formula  symmetry  functional  result
Ba1 S4 Sn3  Pm, no. 6  r2SCAN+rVV10  EFG tensor eigenvalue V_zz for Ba -8.45 ×10²¹ V/m²; η of the EFG at Ba 0.51; magnitude of C_Q(Ba) 48.2 MHz; highest ν_NQR(Ba) 25.2 MHz
rubidium monofluorophosphate  Pnma, no. 62  r2SCAN + SOC  r2SCAN band gap with spin-orbit coupling 5.19 eV